DD-PBE0 on HSE06 geometries predicts that Nb on Zr's site next to a vacancy of O in monoclinic ZrO2 (P21/c) (charge -1, spin 1, on the O site with 4 Zr at a mean 2.21 Å, about C1 symmetry) has a net spin on all the Nb atoms of 1.44 electrons, a net spin on all the O atoms of 0.40 electrons and a net spin on all the Zr atoms of 0.15 electrons.